crystal	system	theory	remark	ground-state IAO charge of F [e]
monolayer MoS2 capped with amorphous HfO2	added F atom (bonded to 2 Hf at 2.07 to 2.18 Å with an angle of 100°; 1.0 Å into the amorphous HfO2 from the interface) at an O vacancy with added F (charge +1; 1.0 Å into the amorphous HfO2 from the interface) in a stack	HSE06 on HSE06+D3(BJ) geometries	one small model of the interface	-0.50
SiO2 on the polar faces of 4H-SiC (model 4)	added F atom (bonded to 1 Si at 1.61 Å; 0.3 Å into the amorphous SiO2 from the interface at the Si face (0001) of 4H-SiC) at a regular C-C bond with added 2 F (charge +1; spin moment 1 μB; 0.1 Å into the 4H-SiC from the interface at the Si face (0001) of 4H-SiC) in a stack	HSE06	one small model of the interface; the passivant doesn't stay bonded at the defect; a bond of the stack has broken; the named bond stays whole, and another breaks	-0.50